Crystal; Case; Theory; Remark; Result
amorphous HfSiO4; reaction Hf-O + H2S → Hf-SH + H-O of one molecule with one Hf-O bond, at one 1.97 Å bond picked for a low product, with the attacked Hf bonded to 6 O, and the leaving O to 2 Hf at an angle of 107° to the bond, before the molecule comes; r2SCAN+rVV10; a learned potential made the glass; "Bader charge on the attacked Hf atom 2.64 e; Bader charge q(O) of the leaving atom -1.21 e"
amorphous HfAl2O5; reaction Hf-O + H2 → Hf-H + H-O of one molecule with one Hf-O bond, at one 2.11 Å bond picked as typical, with the attacked Hf bonded to 7 O, and the leaving O to 2 Al and 1 Hf at angles of 100° and 101° to the bond, in the product; r2SCAN+rVV10; "a learned potential made the glass; other bonds change too; the attacked bond doesn't fully break"; "Bader charge on the attacked Hf atom 2.57 e; Bader charge q(O) of the leaving atom -1.46 e; Bader effective charge of the attacking H atom from the molecule -0.66 e; Bader charge of the transferred hydrogen 0.62 e"